Computed values

Q: What does LAK on r2SCAN geometries give for an In atom (neighbours O at 2.06, 2.08, 2.09, 2.15 and 2.16 Å; nearest metal Ga at 2.93 Å; 4.96 Å from the defect) at an O vacancy holding one H (charge 0; as H on metal; the missing O was bonded to 1 In, 1 Ga and 1 Zn; nearest metals Ga at 1.9 Å, Zn at 2.3 Å, In at 2.3 Å, Zn at 2.7 Å and In at 3.2 Å) in amorphous InGaZnO4 of low density (5.24 g/cm³) (remark: not checked against measurements; a learned potential made the glass; it may ionize in a larger cell; the isotropic part lacks core polarization; this form is never the stable one in HSE06)?
A: The isotropic hyperfine interaction with the indium-115 nucleus is 41.1 MHz, the principal value of A(¹¹⁵In) with the smallest magnitude is 40.8 MHz, the A<sub>mid</sub>(¹¹⁵In) (hyperfine principal value of intermediate magnitude) is 41.1 MHz and the ¹¹⁵In hyperfine coupling tensor principal component (largest in magnitude) is 41.3 MHz.